Calculated properties

CaSbF5 (No. 9); DFT-HSE06; calculated E_gap: 6.05 eV